First-principles data

HSE predicts that Ga2Al2PSb3 (#25) has a mean electron mass of 0.15 m_e. r2SCAN+rVV10 gives the point defect Co_Pt in Ir2Pt (#63) (1 in 12) (remark: doubtful: it includes the strain energy of another functional's geometry) a substitution energy of -0.27 eV. HSE gives the point defect Cd_Pd in La2CoPdC (#123) (1 in 6) a substitution energy of 1.13 eV. GGA-PBEsol gives Al6PAs5 (#8) a lattice constant a of 6.913 Å, a lattice constant b of 11.98 Å and a lattice constant c of 6.913 Å. HSEsol predicts that the point defect Zn_Si (next to 6 Ca and 3 Sr) in SrCaSi (#157) (1 in 9) has a net spin moment of the cell of 3.998 μB and a largest spin moment on one atom of 0.162 μB. MACE-MPA-0 (machine-learned potential) predicts that AgCu2AsSe4 (#42) has a volume of 23.6 Å³/atom. HSEsol predicts that the (11-20) surface of GaAl3BAs5 (R3m) (5.8 Å film) has a computed smallest direct gap of 0.445 eV. HSE06+D3 predicts that a nanosheet of KSnFBr2 (#11) (1 layer) has a computed band gap of 4.00 eV. WC predicts that the (110) surface of FeSi2 (Fm-3m) (3.8 Å film) has a density of states within about 0.2 eV of the Fermi level of 0.504 states/eV per atom. GGA-PBEsol gives Ti4CoNi3 (#38) (remark: doubtful: the cell and its end members may not have kept one structure) an energy of mixing from TiCo and TiNi in the Cmcm structure of 10.80 meV/atom. GGA-PBEsol gives Y2PdAs2 (#186) a bulk modulus of 97 GPa. HSE gives MgZn4Se4Te (Cm) a computed band gap of 2.16 eV. r²SCAN gives YbNi2Ge2 (#139) (remark: doubtful) an energy of formation of -0.63 eV/atom. r²SCAN gives a (100) film of Rh4NiZn (about 13 Å thick (on the ordered crystal's own axes)) a work function of 5.02 eV. HSE predicts that a (100)-oriented slab of Ni2Si (about 8 Å thick) has a computed band gap of 0.00 eV. LDA predicts that the point defect Zr_In in TiAl3-type Pd3In (1 in 8) has a density of states within about 0.4 eV of the Fermi level of 0.483 states/eV per atom. GGA-PBEsol predicts that the (110) VRh surface (#123) (9.5 Å film) has a surface energy of 2.89 J/m2. r²SCAN gives Mg4RhNi (I422) (remark: doubtful) a density of states within about 0.2 eV of the Fermi level of 0.463 states/eV per atom. PET-OMat-S (machine-learned potential) gives Sc2Pt2Se7 (Fd-3m) a shear modulus (Hill average) of 33.67 GPa, a Young's modulus (Hill average) of 89.36 GPa, an elastic constant C11 of 134.9 GPa, an elastic constant C12 of 61.70 GPa, an elastic constant C44 of 31.83 GPa and a highest zone-centre vibration of the computed cell of 250.7 cm⁻¹. GGA-PBEsol gives Cs3Ag3P2 (#166) a bulk modulus of 24 GPa. r²SCAN gives a (11-20)-oriented slab of PdSnSe2 (about 8 Å thick (on the ordered crystal's own axes)) a work function of 4.57 eV. r2SCAN+D3(BJ)-ATM gives the (11-20) surface of CuHfNS (R-3m) (3.6 Å film) an electron affinity of 4.20 eV. TASK predicts that the (100) InSeO3F surface (#2) (8.2 Å film) has an electron affinity of 3.22 eV. r²SCAN predicts that the (100) BaScAu surface (#129) (12.0 Å film) has a mean distance to the nearest neighbour of 2.908 Å, a distance between the film's outermost nuclei of 10.23 Å and a shortest distance between two atoms of 2.658 Å. PET-OMat-S (machine-learned potential) predicts that Mn2Pd3Ag4Au2 (#12) has a transverse speed of sound in a polycrystal of 1.862 km/s and an elastic Debye temperature of 244.6 K. r²SCAN gives the point defect Zn_Cu in Ag3Cu (#187) (1 in 9) (remark: doubtful: the k-mesh, or the interpolation on it, may be too coarse) a lattice constant a of 2.851 Å and a lattice constant c of 9.116 Å. r²SCAN predicts that the point defect Ni_Au (14-fold site) in Ca4Au3Sb (#139) (1 in 12) has a lattice constant a of 5.217 Å, a lattice constant c of 14.47 Å, a mean distance from the doped site to its 14 nearest neighbours of 3.368 Å and a change in volume per atom of -0.806 %. r²SCAN predicts that the neutral point defect Al_i in La3AgAl3Ge2 (#157) (27-atom cell) has a density of states within about 0.4 eV of the Fermi level of 0.452 states/eV per atom. GGA-PBEsol gives Hf3ZrRu4Co16 (#215) a volume of 12.3 Å³/atom. LDA gives the (010) Ba2BiSbO6 surface (#12) (9.0 Å film) an electron affinity of 4.05 eV. vdW-DF-cx predicts that the point defect Te_S (site 4 of 4) in ordered In0.75Ga0.25S (#6) (1 in 16) (remark: doubtful: it includes the strain energy of another functional's geometry) has a substitution energy of 1.20 eV. GGA-PBEsol predicts that Ge5Se6 (#12) has an energy of formation of -0.23 eV/atom.